1. Sc7Ni2S2 (Imm2): DFT (r2SCAN) bulk modulus B0 88 GPa